DFT results

compound & symmetry & system & method & remark & log₁₀(N$_{vac}$/N$_{host}$) for a trapped N fraction of 0.5 at T = 100 °C & log₁₀(N$_{vac}$/N$_{host}$) for a trapped N fraction of 0.5 at T = 400 °C & log₁₀(N$_{vac}$/N$_{host}$) for a trapped N fraction of 0.5 at T = 800 °C \\
\hline
TiSi$_2$ & No. 63 & N trapped at a vacancy of Ti & PBEsol on rescaled r²SCAN geometries & not checked against measurements & -12.7 & -7.4 & -4.9 \\
HfB$_2$ & No. 191 & N trapped at a vacancy of Hf & r²SCAN & not checked against measurements & -14.9 & -8.6 & -5.8 \\